With transition-state theory on r2SCAN-D4//PBE0-D3(BJ), we obtain for the gas-phase reaction Sn(NEt2)4 + HF → SnF(NEt2)3 + HNEt2 (remark: not checked against measurements; the reactants first form a complex; the barrier from the reactants' complex may be much higher; at the collision or kT/h limit) a log10 of the pseudo-first-order rate constant in s⁻¹ at 100 Pa of co-reactant and 300 °C of 6.9.